[DFT-HSE06] an O vacancy with 2 N in place of 2 O beside it near the interface of orthorhombic Hf0.5Zr0.5O2(100) on amorphous Al2O3, 0.7 Å into the amorphous Al2O3 from interface 1 (remark: one site in one model; a lower structure may be missing; not checked against measurements): passivation reaction energy (negative if exothermic) exchanging atoms with N2 molecules and O2 molecules (Fermi level at mid-gap of orthorhombic Hf0.5Zr0.5O2) = 8.51 eV